## TaNbRe (I4mm), (105) surface
DFT (PBEsol) results
surface energy per unit area: 3.3 J m⁻²

## BeSiN2 (P-42c), (101) surface
r²SCAN+rVV10 results
surface energy per unit area: 3.7 J m⁻²

## tetragonal AlAs (P4$_2$/mnm, no. 136), (100) slab
r²SCAN+rVV10 results
surface energy per unit area: 0.7 J m⁻²

## orthorhombic Na$_2$Cd$_3$HfO$_6$ (Fddd, no. 70), (103) slab
DFT (r2SCAN) results
surface energy per unit area: 0.8 J m⁻²

## rhombohedral CsLaCd$_2$Te$_2$S$_2$ (R-3m, no. 166), (0001) slab
r²SCAN+rVV10 results
remark: may be polar
surface energy per unit area: 0.9 J m⁻²

## orthorhombic Hf$_2$Sn$_4$Ta$_2$O$_{13}$ (C222$_1$, no. 20), (111) slab
DFT (r2SCAN) results
surface energy per unit area: 0.8 J m⁻²

## monoclinic CdZn$_3$Sb$_8$ (P2$_1$, no. 4), (001) slab
r²SCAN+rVV10 results
surface energy per unit area: 0.4 J m⁻²

## rhombohedral Ag$_2$MgTe$_2$ (R-3m, no. 166), (01-15) slab
r²SCAN+rVV10 results
surface energy per unit area: 0.5 J m⁻²

## HfNiGe (F-43m), (331) surface, no spin
r²SCAN+rVV10 results
remark: may be polar
surface energy per unit area: 2.7 J m⁻²

## cubic AgIn$_3$ (Pm-3m, no. 221), (211) slab
DFT (PBEsol) results
remark: perhaps lowered by a distortion
surface energy per unit area: 0.4 J m⁻²

## cubic Zr$_3$TiPt$_2$N (Fd-3m, no. 227), (311) slab
DFT (r2SCAN) results
surface energy per unit area: 2.3 J m⁻²

## cubic NiIrSi (F-43m, no. 216), (111) slab, NM calculation
DFT (r2SCAN) results
surface energy per unit area: 2.1 J m⁻²